First-principles data

Calculations on the surface reaction SiCl$_2$OCH(CH$_2$N(CH$_3$)$_2$)(CH$_3$)(ads) → dmap(ads) + SiCl$_2$(ads) on Ni/Si-terminated NiSi(111) (dmap: 1-dimethylamino-2-propoxide) with r²SCAN+rVV10//rev-vdW-DF2 (remark: not checked against measurements) yield a reaction energy with each species adsorbed separately of -0.31 eV.
With r²SCAN, we obtain for Si$_3$Ge:As (P-4m2, 4.17% of Si sites, [As] = 1.5×10²¹ cm⁻³) (ordered alloy, periodic array of neutral dopants, site beside 2 Si and 2 Ge, at the undoped r2SCAN lattice, site symmetry mm2, no spin-orbit coupling) (remark: the same calculation in HSE06 missed its lab check; another form is close in energy, and other methods may prefer it; the sampled k-points may miss some valleys) an optical effective mass m*$_{opt}$ of the dopant-free host with as many extra electrons and a uniform neutralizing background of 0.461 m0 and a bare plasma frequency ω$_p$ of the dopant-free host with equally many electrons in jellium of 2.12 eV.
Calculations on the complex formed by substitutional Zn and substitutional As in c-Si (charge +1, spin 1, about C3v symmetry, nucleus: Zn with 3 Si at 2.43 to 2.44 Å and 1 As at 2.44 Å, part of the defect and with the most spin) with r²SCAN on HSE06 geometries (remark: the ground state is unsure; probably depends on the cell's size) yield a ⁶⁷Zn electric quadrupole coupling e²qQ/h of -0.23 MHz and a ∫(ρ↑ − ρ↓) dV over the atom's Voronoi cell of 0.184 electrons.
Calculations on the reaction SiMe3(OMe) → SiMe3* + OMe* (SiMe3(OMe) = methoxytrimethylsilane) on clean (110) surface of tungsten (1.13 nm² cell) with RPBE//r²SCAN+rVV10 (remark: not checked against measurements) yield a reaction energy from the separated reactants to the adsorbed products, with the surface annealed of -0.18 eV.
Calculations on C2H6 adsorbed on bare β-Ga2O3(010) (coverage 0.73 per nm², intact) with RPBE-D3//r²SCAN+rVV10 (remark: the surface is metastable, as it has a lower form) yield an E$_{ads}$ (negative for stable adsorption) of -0.34 eV.
Calculations on an N DB with two Si back bonds near the Si$_3$N$_4$/(001) Si interface (4.4 Å into the amorphous Si3N4 from interface 1) with HSE06 (remark: one site in one model; one charge is only metastable; the glass itself may hold the carrier; this method missed its lab check) yield a thermodynamic transition level ε(0/-1) relative to the Si valence band maximum of -0.10 eV.
Calculations on MoCl5 adsorbed on a full inhibitor layer of 3-hexyne (bound by hexyne → C6H9* + ½ H2; 3.2 per nm²), less one molecule per cell, on bare Ru(0001) (1.57 nm² cell, gas at 10 Pa) with transition-state theory on r²SCAN+rVV10 (remark: not checked against measurements; with estimated vibrations) yield a log10 of the equilibrium fractional coverage of the molecular (non-dissociated) precursor state at 400 °C, ignoring its reactions of 0.0.
Calculations on a Pd-for-Sc substitution in Al$_3$Sc in Pm-3m with r²SCAN (remark: not checked against measurements) yield a defect formation energy relative to the lowest-energy Pd site at the Al-rich limit where a native defect becomes spontaneous of 0.00 eV, a defect formation energy relative to the lowest-energy Pd site at the Sc-rich limit where a native defect becomes spontaneous of 3.41 eV and a formation energy relative to the most stable Pd site, at the midpoint of the chemical potential range of 1.68 eV.
Calculations on Pt$_2$Al$_3$ in P-3m1 (stoichiometric crystal) with RPBE + transition-state theory with r²SCAN vibrations (remark: the same calculation in r2SCAN missed its lab check on diffusion in compounds; a lower path may exist) yield an activation energy for net-transport (non-tracer) diffusion of whole formula units in the basal plane at 300 °C of 3.34 eV, a log10[D$_f$.u. (cm² s⁻¹)] for net mass transport, not tracer diffusion, at 100 °C, ⊥ c of -45.2, a log10[D$_f$.u. (cm² s⁻¹)] for net mass transport, not tracer diffusion, at 300 °C, ⊥ c of -29.5 and a log10[D$_f$.u. (cm² s⁻¹)] for net mass transport, not tracer diffusion, at 400 °C, ⊥ c of -25.1.
With LDA, we obtain for Mg/Ta co-substituted wurtzite AlN with cation-site fractions of 16.7% Mg and 8.33% Ta ((0001) film at +1% biaxial strain, one quasi-random Al36Mg8Ta4N48 cell) (remark: the same calculation in r2SCAN+rVV10 missed its lab check) a k$_t$^2 of 18.1 %.
Calculations on BaIn$_2$ in Imma (r2SCAN structure, axes a < b < c) with r²SCAN yield a ballistic conductance per unit area across the (111) plane of 0.134 ×10¹⁵ S/m².
Calculations on a Sr-for-Hf substitution in monoclinic HfO$_2$ in P2$_1$/c (net spin 0 μB at charge 0 and 1 μB at charge -1, in a metastable form at charge 0) with HSE06 (remark: one charge is never the lowest (negative U); from an extrapolated curve; such values missed their lab check) yield a Franck–Condon relaxation energy in charge state 0 after a vertical transition from charge state -1 of 2.98 eV and a Huang–Rhys factor in charge state 0, starting from the geometry of charge state -1 of 66.